Formula; Space group; Case; experiment; Theory; Result
ordered NaHgGe₀.₅Sn₀.₅; P6̄m2, no. 187; -; -; BEEF-vdW; "reflectance at 589 nm 68.99 %; refractive index at 589 nm 2.799; extinction coefficient at 589 nm 4.655; refractive index at 193 nm 0.565; extinction coefficient at 193 nm 1.469"
La5As4Bi; I4/mmm; -2% uniaxial strain along [110]; -; v2-sregTM; "reflectance at 589 nm 33.92 %; refractive index at 589 nm 3.088; extinction coefficient at 589 nm 1.408; refractive index at 193 nm 1.376; extinction coefficient at 193 nm 2.099"
ZrPdNi2Si4; Pm; -; -; DFT-r2SCAN; "reflectance at 589 nm 52.97 %; refractive index at 589 nm 3.542; extinction coefficient at 589 nm 3.081; refractive index at 193 nm 1.802; extinction coefficient at 193 nm 2.510"
MgPd₃Cu₂; P3̄m1, no. 164; +3% biaxial strain in the (10-10) plane; -; DFT-r2SCAN; "reflectance at 589 nm 61.19 %; refractive index at 589 nm 2.315; extinction coefficient at 589 nm 3.587; refractive index at 193 nm 0.999; extinction coefficient at 193 nm 1.403"
InGa3AsSb3; P3m1; on the lattice of InGa3PSb3; -; DFT-PBEsol; "reflectance at 589 nm 44.83 %; refractive index at 589 nm 4.809; extinction coefficient at 589 nm 1.058; refractive index at 193 nm 0.799; extinction coefficient at 193 nm 2.335"
TiIrSi; Pnma, no. 62; at 5 GPa; -; DFT-PBEsol; "reflectance at 589 nm 51.41 %; refractive index at 589 nm 3.688; extinction coefficient at 589 nm 2.896; refractive index at 193 nm 1.939; extinction coefficient at 193 nm 2.235"
TiWNi₂Si₂; P2₁/m, no. 11; -; -; MS0; "reflectance at 589 nm 51.38 %; refractive index at 589 nm 3.608; extinction coefficient at 589 nm 2.907; refractive index at 193 nm 1.994; extinction coefficient at 193 nm 2.018"
CuAu-type NbIr; -; -; -; DFT-r2SCAN; "reflectance at 589 nm 54.88 %; extinction coefficient at 589 nm 3.021; refractive index at 193 nm 1.329; extinction coefficient at 193 nm 2.834"
Pb₂H₃Br; P3̄m1, no. 164; -; -; DFT (LDA); "reflectance at 589 nm 38.63 %; refractive index at 589 nm 3.543; extinction coefficient at 589 nm 1.567; refractive index at 193 nm 0.803; extinction coefficient at 193 nm 1.913"
stannite Cu2HgSnSe4; I-42m; -1.2% biaxial strain in the (001) plane; -; DFT-PBEsol; "reflectance at 589 nm 32.28 %; refractive index at 589 nm 3.016; extinction coefficient at 589 nm 1.298; refractive index at 193 nm 1.818; extinction coefficient at 193 nm 1.963"
BaCdO₂; P4/nmm, no. 129; -; -; HSE06+BSE; "reflectance at 589 nm 16.52 %; refractive index at 589 nm 2.369"
V2MoS2Se4; P3m1; -; -; rVV10; "reflectance at 589 nm 42.62 %; refractive index at 589 nm 4.271; extinction coefficient at 589 nm 1.410; refractive index at 193 nm 1.121; extinction coefficient at 193 nm 1.654"
BaNiCl6; R-3m; at 1 GPa; -; DFT-PBEsol; "reflectance at 589 nm 21.11 %; refractive index at 589 nm 1.519; extinction coefficient at 589 nm 1.165; refractive index at 193 nm 2.218; extinction coefficient at 193 nm 0.412"
MnZn₁₂; Im3̄, no. 204; -; -; DFT-r2SCAN; "reflectance at 589 nm 80.15 %; refractive index at 589 nm 2.188; extinction coefficient at 589 nm 5.825; refractive index at 193 nm 0.345; extinction coefficient at 193 nm 1.814"
Ca₂IrAlO₆; C2/m, no. 12; on the lattice of Ca2IrGaO6; -; DFT-r2SCAN; "reflectance at 589 nm 22.05 %; refractive index at 589 nm 1.974; extinction coefficient at 589 nm 1.133; refractive index at 193 nm 2.024; extinction coefficient at 193 nm 0.495"
Ca₂PbBiO₆; R3, no. 146; -; -; mTASK; "reflectance at 589 nm 9.060 %; refractive index at 589 nm 1.813; extinction coefficient at 589 nm 0.247; refractive index at 193 nm 1.353; extinction coefficient at 193 nm 0.855"
AuBiOS; Cmme; -; -; LAK; "reflectance at 589 nm 32.55 %; refractive index at 589 nm 3.549; extinction coefficient at 589 nm 0.594; refractive index at 193 nm 1.715; extinction coefficient at 193 nm 2.275"
NiAuAl₄; P3m1, no. 156; on the lattice of NiCuAl4; -; DFT-r2SCAN; "reflectance at 589 nm 70.65 %; refractive index at 589 nm 2.369; extinction coefficient at 589 nm 4.575; refractive index at 193 nm 0.840; extinction coefficient at 193 nm 2.256"
ordered Ga₀.₂₅In₀.₇₅As₀.₅Sb₀.₅; Pm, no. 6; -; -; rSCAN; "reflectance at 589 nm 39.22 %; refractive index at 589 nm 4.205; extinction coefficient at 589 nm 0.760; refractive index at 193 nm 0.967; extinction coefficient at 193 nm 2.351"
ordered Sn₀.₅Si₀.₅As; I4̄2d, no. 122; -; -; DFT-PBEsol; "reflectance at 589 nm 60.39 %; refractive index at 589 nm 3.998; extinction coefficient at 589 nm 3.924; refractive index at 193 nm 0.870; extinction coefficient at 193 nm 2.373"
LaCuO3; R-3c; -3% uniaxial strain along [0001]; -; BEEF-vdW; "reflectance at 589 nm 44.37 %; refractive index at 589 nm 1.387; extinction coefficient at 589 nm 2.068; refractive index at 193 nm 2.254; extinction coefficient at 193 nm 0.393"
TiS₂; P6₃/mmc, no. 194; -; TiS2 (P-3m1): refractive index = 3.79 (at 589 nm, only one index listed); MS-PBEl; "reflectance at 589 nm 27.82 %; refractive index at 589 nm 2.858; extinction coefficient at 589 nm 0.977; refractive index at 193 nm 1.257; extinction coefficient at 193 nm 1.859"
Hg₃S₂Se; P6₃mc, no. 186; at 2 GPa; -; TM; "reflectance at 589 nm 27.42 %; refractive index at 589 nm 3.048; extinction coefficient at 589 nm 0.642; refractive index at 193 nm 1.956; extinction coefficient at 193 nm 1.974"
VAg8; I4/mmm; on the lattice of VPt8; -; DFT-PBEsol; "reflectance at 589 nm 72.15 %; refractive index at 589 nm 1.992; extinction coefficient at 589 nm 4.433; refractive index at 193 nm 1.115; extinction coefficient at 193 nm 1.717"